First-principles data

Crystal, Case, Functional, Remark, Ea from the adsorbed reactant [eV]
the reaction SiHCl3* → SiCl3* + H* on Si-terminated tetragonal MoSi2(112) precovered with 16.9 Si per nm², 1.24 nm² cell, RPBE//rev-vdW-DF2, "the surface itself rearranges; the layer rearranges into a lower form than its reference; the layer has a lower arrangement that the search missed; counts from the reactant's rearranged layer; the reactant is unbound in this method, so this means little", 0.55